Within Meep, on r2SCAN+U with the gap of HSE06, Nb₂Ni₄O₉ in P3c1, No. 158 is found to have a wire-grid extinction ratio at 193 nm of 43.9 dB and a wire-grid transmittance at 193 nm of 27 %.
Within r2SCAN+U, CuO₅Sc₃ in C2/c, No. 15 is found to have a calculated least direct gap of 3.21 eV.
calcium pyrovanadate (Ca₂V₂O₇) in P1̄, No. 2 was studied in r2SCAN+U, where its magnetic moment equals 0.0 μB per atom.
Within r2SCAN+rVV10, Ag₂HgSSe₃Si in Cm, No. 8 is found to have a density of 6.11 g/cm³, an energy above competing phases of 42 meV/atom and a cohesive energy of 3.20 eV/atom.